formula & space group & system & functional & remark & result \\
\hline
LaYAgCu & F-43m & Y-site Gd (GdY), 1 of 8 replaced & mBEEF & - & density of states within about 0.4 eV of the Fermi level 0.738 states/eV per atom; spin polarisation near the Fermi level 1.55 %; net spin moment of the cell 7.243 μB; largest spin moment on one atom 7.011 μB \\
LaRuPdSi2 & I-4m2 & La-site Y (YLa), 1 of 9 replaced & DFT (r2SCAN) & - & density of states within about 0.4 eV of the Fermi level 0.509 states/eV per atom \\
Y4C5 & Pbam & - & DFT (LDA) & - & density of states within about 0.4 eV of the Fermi level 0.369 states/eV per atom \\
Sc6RuCo & I4/mmm & - & hybrid DFT (HSE06) & - & density of states within about 0.4 eV of the Fermi level 0.526 states/eV per atom; spin polarisation near the Fermi level 60.60 %; largest spin moment on one atom 1.577 μB \\
V3Al & Pm-3n & Al-site In (In_{Al}), dopant: In, 12.5% & hybrid DFT (HSE06) & - & density of states within about 0.4 eV of the Fermi level 0.946 states/eV per atom \\
HfZr3STe7 & P3m1 & Ti substituting for Hf, 1 in 4 & r²SCAN+D3(BJ) & - & density of states within about 0.4 eV of the Fermi level 0.242 states/eV per atom \\
VMnGa & I4mm & neutral vanadium monovacancy (v_{V}), supercell size: 27 atoms & DFT (PBEsol) & - & density of states within about 0.4 eV of the Fermi level 0.770 states/eV per atom \\
Ta2MoCrN4 & P-6m2 & Cr-site vanadium, 1 of 4 replaced & hybrid DFT (HSE06) & - & density of states within about 0.4 eV of the Fermi level 0.288 states/eV per atom \\
hP12-WB2 & P63/mmc & - & HISS & - & density of states within about 0.4 eV of the Fermi level 0.213 states/eV per atom \\
WMo11 & Immm & - & DFT (r2SCAN) & - & density of states within about 0.4 eV of the Fermi level 0.585 states/eV per atom \\
BaInTeO6 & P312 & neutral O monovacancy (VO), supercell size: 27 atoms & DFT (LDA) & - & density of states within about 0.4 eV of the Fermi level 0.571 states/eV per atom \\
Sc14Hf14Ir19Pd2 & P-1 & middle pair & DFT (PBEsol) & - & density of states within about 0.4 eV of the Fermi level 0.434 states/eV per atom \\
PtAu3 & Pmm2 & Pt-site Co (CoPt), 1 of 8 replaced & DFT (r2SCAN) & - & density of states within about 0.4 eV of the Fermi level 0.394 states/eV per atom; spin polarisation near the Fermi level -7.20 %; net spin moment of the cell 2.091 μB; largest spin moment on one atom 2.113 μB \\
Ca5GaGe2 & I4/mcm & neutral Ge-on-Ga antisite, 32-atom cell & vdW-DF-cx & doubtful: the average over energy may be far from the value at the Fermi level itself, and can even change the other way & density of states within about 0.4 eV of the Fermi level 0.579 states/eV per atom \\
Ba2AgIn7 & P-4m2 & - & hybrid DFT (HSE06) & - & density of states within about 0.4 eV of the Fermi level 0.325 states/eV per atom \\
Nb2MoCo & Fm-3m & - & DFT (PBEsol) & - & density of states within about 0.4 eV of the Fermi level 0.836 states/eV per atom; spin polarisation near the Fermi level 18.03 %; largest spin moment on one atom 0.974 μB \\